Calculated properties

TaMo3S5Se3 (P3m1); r²SCAN+rVV10 (remark: doubtful); largest local magnetic moment (spin contribution) 0.436 μB